wurtzite ZnO (P63mc), substitutional Cr impurity at the Zn site, charge +1, spin 3/2, about Cs symmetry, nucleus: Zn with 4 O at 1.95 to 2.05 Å, 3.21 Å from the atom with the most spin by DD-PBE0 on HSE06 geometries (remark: the isotropic part lacks core polarization) → isotropic ⁶⁷Zn hyperfine coupling a 1.46 MHz, axial ⁶⁷Zn hyperfine coupling b (A∥ = a + 2b) 0.18 MHz
w-AlN, complex formed by a substitutional C impurity at the N site and a substitutional Zn impurity at the Al site, charge -1, spin 1/2, about C3v symmetry, nucleus: Zn with 3 N at 2.00 Å and 1 C at 2.12 Å, part of the defect, 2.12 Å from the atom with the most spin by r2SCAN on HSE06 geometries (remark: the isotropic part lacks core polarization) → isotropic ⁶⁷Zn hyperfine coupling a 2.89 MHz, axial ⁶⁷Zn hyperfine coupling b (A∥ = a + 2b) 14.8 MHz